Formula  Space group  Case  Functional  Remark  Result
HfPdTe4 (hafnium palladium telluride)  P2/m  -  rev-vdW-DF2  -  volume 29.2 Å³ per atom
In4Ga2Se5S  -  isolated sheet, biaxial in-plane strain ε = -1.5%  PBE0@PBE  doubtful  ionization energy 6.90 eV